Task: estimate the r²SCAN+rVV10 result for orthorhombic C5H8Cu2N4 [Pna2_1].
Answer: 1s-projected electron count per H site in the occupied bands 0.5 and H 1s-band center vs. VBM (occupied states) -6.43 eV

Q: What does r2SCAN give for cubic AlCr4S8 [F-43m]?
A: The 3p-projected electron count per Al site in the occupied bands is 1.5, the 3d-projected electron count per Cr site in the occupied bands is 4.7, the occupied Cr 3d band centre relative to EF is -2.25 eV, the 3p-projected electron count per S site in the occupied bands is 4.6 and the occupied S 3p band centre relative to EF is -3.05 eV.

Q: What does r2SCAN give for orthorhombic SrMnIn4 [Cmcm]?
A: The 3d-projected electron count per Mn site in the occupied bands is 5.5, the occupied Mn 3d band centre relative to EF is -3.40 eV, the 5s-projected electron count per In site in the occupied bands is 1.3, the occupied In 5s band centre relative to EF is -5.31 eV, the 5p-projected electron count per In site in the occupied bands is 2.2 and the occupied In 5p band centre relative to EF is -2.74 eV.

Task: estimate the r²SCAN+rVV10 result for monoclinic Tl2Ba2USe6 [C2/m].
Answer: 6s-projected electron count per Tl site in the occupied bands 1.9, Tl 6s-band center vs. VBM (occupied states) -4.05 eV, 6p-projected electron count per Tl site in the occupied bands 1.0, 5p-projected electron count per Ba site in the occupied bands 6.0, Ba 5p-band center vs. VBM (occupied states) -12.39 eV and 6d-projected electron count per U site in the occupied bands 2.9

Task: estimate the r2SCAN result for hexagonal Y3CuAl5 [P-62m].
Answer: 4d-projected electron count per Y site in the occupied bands 2.2, occupied Y 4d band centre relative to EF -2.08 eV, 3d-projected electron count per Cu site in the occupied bands 9.7, occupied Cu 3d band centre relative to EF -3.74 eV, 3p-projected electron count per Al site in the occupied bands 2.3 and occupied Al 3p band centre relative to EF -2.75 eV

Q: What does r²SCAN+U give for monoclinic K2FeF5·H2O [C2/c]?
A: The 3p-projected electron count per K site in the occupied bands is 6.0, the K 3p-band center vs. VBM (occupied states) is -10.12 eV, the 3d-projected electron count per Fe site in the occupied bands is 5.5, the Fe 3d-band center vs. VBM (occupied states) is -5.01 eV, the 2p-projected electron count per O site in the occupied bands is 5.1 and the O 2p-band center vs. VBM (occupied states) is -3.41 eV.

Q: What does r²SCAN+rVV10 give for triclinic C24H38Cu4I6N4O4 [P-1]?
A: The 2p-projected electron count per C site in the occupied bands is 2.6, the C 2p-band center vs. VBM (occupied states) is -6.87 eV, the 2p-projected electron count per O site in the occupied bands is 4.2, the O 2p-band center vs. VBM (occupied states) is -5.39 eV, the 5p-projected electron count per I site in the occupied bands is 5.5 and the I 5p-band center vs. VBM (occupied states) is -2.50 eV.

Q: What does r²SCAN+U give for cubic AgMnO3 [Im-3]?
A: The 4d-projected electron count per Ag site in the occupied bands is 9.3, the occupied Ag 4d band centre relative to EF is -3.76 eV, the 3d-projected electron count per Mn site in the occupied bands is 4.8, the occupied Mn 3d band centre relative to EF is -4.49 eV, the 2p-projected electron count per O site in the occupied bands is 5.0 and the occupied O 2p band centre relative to EF is -3.83 eV.

Task: estimate the r2SCAN result for tetragonal CaZr2Zn3 [P4/mmm].
Answer: 4d-projected electron count per Zr site in the occupied bands 3.6, occupied Zr 4d band centre relative to EF -1.69 eV, 3d-projected electron count per Zn site in the occupied bands 9.9 and occupied Zn 3d band centre relative to EF -7.30 eV

Task: estimate the r²SCAN+rVV10 result for MnInSn2S5 [P21].
Answer: 3d-projected electron count per Mn site in the occupied bands 5.3, Mn 3d-band center vs. VBM (occupied states) -3.25 eV, 5s-projected electron count per In site in the occupied bands 0.9, In 5s-band center vs. VBM (occupied states) -6.85 eV, 5p-projected electron count per In site in the occupied bands 1.6 and 5s-projected electron count per Sn site in the occupied bands 1.7

Task: estimate the r2SCAN result for monoclinic AcMoO4Br [C2/m].
Answer: 6d-projected electron count per Ac site in the occupied bands 1.0, Ac 6d-band center vs. VBM (occupied states) -3.35 eV, 5f-projected electron count per Ac site in the occupied bands 0.4, Ac 5f-band center vs. VBM (occupied states) -2.71 eV, 4d-projected electron count per Mo site in the occupied bands 3.4 and Mo 4d-band center vs. VBM (occupied states) -5.05 eV

Task: estimate the r2SCAN result for tetragonal ordered Pt2Ge0.5Si0.5 [P4/mmm].
Answer: 3p-projected electron count per Si site in the occupied bands 2.8 and occupied Si 3p band centre relative to EF -5.63 eV